Computed values

monoclinic CdAlGeAs3 (P2_1, #4) / r²SCAN+rVV10 / formation energy per atom -0.3 eV atom⁻¹